At the HSE06 on r2SCAN geometries level, an O atom (neighbours Ga at 2.10 Å (which has 4 O), In at 2.13 Å (5 O), In at 2.13 Å (6 O), In at 2.19 Å (6 O); 3.84 Å from the defect) at interstitial H (charge -1; as H on metal; nearest metals Ga at 1.7 Å, Zn at 1.8 Å, Zn at 2.1 Å, Zn at 3.3 Å and Ga at 3.7 Å) in InGaZnO4 (amorphous, low density, 5.53 g/cm³) (remark: such values missed their lab check; a learned potential made the glass; usually not the lowest form at this charge; includes a lasting rearrangement of the glass) shows a ¹⁷O quadrupole coupling constant (C_Q) of -1.95 MHz and an asymmetry parameter of the nuclear quadrupole interaction of 0.55.